crystal & system & functional & remark & log10 of the net rate per site in s⁻¹ at 150 °C, for this reaction in the absence of competing ones & log10 of the net rate per site in s⁻¹ at 250 °C, for this reaction in the absence of competing ones & log10 of the net rate per site in s⁻¹ at 350 °C, for this reaction in the absence of competing ones \\
\hline
methylated amorphous SiO₂ as a model for SiOCH, with 2.8 Si–CH₃ nm⁻² and 1.4 OH nm⁻² & reaction Ru(dmbd)(CO)3 → Ru(dmbd)(CO)2* + CO (Ru(dmbd)(CO)3 = tricarbonyl(2,3-dimethylbutadiene)ruthenium) at a full inhibitor layer of bis(dimethylamino)dimethylsilane (bound by SiMe2(NMe2)2 + H* → SiC4H12N* + C2H7N; 0.7 per nm²), in-plane cell area 1.45 nm², pressure of the gas 10 Pa & transition-state theory on rev-vdW-DF2//r²SCAN+rVV10 & not checked against measurements; a spectator ligand has slipped on or left its metal; from a constrained structure, not a true saddle; one patch of a glass that a learned potential made; the constraint may raise the top; the slab may have a lower form; the true top may be higher; with estimated vibrations & -31.0 & -25.4 & -21.5 \\
non-crystalline Si₃N₄ with 4.3 surface NH₂ and 4.3 surface NH per square nanometer & reaction Mo(CO)6 → MoC6O6(NH2)* (in which the surface's Si-N bond parts, with what it took from the surface in brackets) at a full inhibitor layer of butanoic acid (bound by nPrCOOH + NH2* → C4H7O2* + NH3; 4.3 per nm²), in-plane cell area 1.16 nm², pressure of the gas 10 Pa & transition-state theory on r²SCAN+rVV10 & not checked against measurements; an unconfirmed saddle; its edge-sharing tetrahedra may be unusually reactive; one patch of a glass that a learned potential made; the product can fall back, so it assumes a further step that takes 1 s; the slab has a lower form; with estimated vibrations & -22.2 & -19.2 & -18.2 \\